First-principles data

formula; case; method; remark; result
SiCl2 on TiN(111) with surface NH groups at full coverage in the next nitrogen lattice positions; molecular adsorption, coverage 1.08 nm⁻²; r²SCAN+rVV10; an idealized termination; "deformation energy of the surface 3.22 eV; deformation energy of the adsorbate 0.46 eV; interaction energy of the deformed adsorbate and surface -6.19 eV; nonlocal dispersion term of the adsorption energy -0.39 eV; zero-point energy change on adsorption 0.08 eV; highest harmonic wavenumber of the adsorbate 736 cm-1"
sapphire (Al2O3); F-on-O substitution, most favourable atomic arrangement for each defect charge; r²SCAN; not checked against measurements; "lowest principal value of the elastic dipole (positive if it expands the crystal) (charge +1, Fermi level at the valence band top) -2.0 eV; middle principal value of the elastic dipole (positive if it expands the crystal) (charge +1, Fermi level at the valence band top) 1.3 eV; highest principal value of the elastic dipole (positive if it expands the crystal) (charge +1, Fermi level at the valence band top) 8.3 eV"